First-principles data

## Co(CO)4 adsorbed on Co(0001)
detailed balance with unit sticking on RPBE//rev-vdW-DF2 results
remark: the same calculation in rev-vdW-DF2 missed its lab check on binding energies; a ligand is bound by another atom than usual
log10 of the desorption rate constant in s⁻¹ at 200 °C: 8.4
log10 of the desorption rate constant in s⁻¹ at 300 °C: 10.4
log10 of the desorption rate constant in s⁻¹ at 400 °C: 11.8

## Ni at the Cu(111)/TiN(111) coincidence interface with Ti-terminated TiN, solute on the most compressed Cu site, one per 0.66 nm², 4:3 cell match, 30° rotation, TiN strain -2.4% and -2.4%
r2SCAN results
remark: not checked against measurements; an idealized interface, with no sites tried inside the TiN
segregation energy from substitutional solution in bulk copper (negative when the solute is bound): -0.01 eV

## surface-hydroxylated m-HfO₂(-111) (2.3 OH_t and 2.3 OH_br per nm²), Hf atom (in C6H18HfN3O3; bonded to 3 N and O, and to 2 O of the surface) of the adsorbed product of the step O-Hf(NMe2)3* + O3 → O-Hf(NMe2)2(NMeCH2-OOOH)* (earlier: Hf(NMe2)4 binds at O-H and loses NMe2 as HNMe2), areal coverage of 0.76 per square nanometer
r2SCAN ΔSCF on r2SCAN+rVV10 geometries results
remark: its lab check passed, but had no case like this; the product may have lower forms; less sure for a transition metal in a compound
XPS chemical shift of Hf 4f7/2 from the substrate component: -0.71 eV
Hf 4f7/2 BE shift from the substrate line (initial-state part only): -0.73 eV
final-state contribution to the Hf 4f7/2 core-level shift relative to the substrate peak: 0.02 eV

## substitutional Mg on the Al site with a paired N vacancy at the 180° domain boundary on the (10-10) plane in wurtzite AlN, zigzag IDB*, q = +2, defect sites (0.333, 0.667, 0) and (-0.333, 0.333, 0) in the nonpolar parent cell, 1 defect per 93 Å²
r2SCAN+rVV10 results
shortest Mg bond length at the most stable site at the domain wall: 1.94 Å
Bader charge on Mg at the lowest-energy domain-wall site: 1.66 e
shortest bond distance around Mg in the more stable domain: 1.94 Å
q_Bader(Mg) in the preferred domain: 1.66 e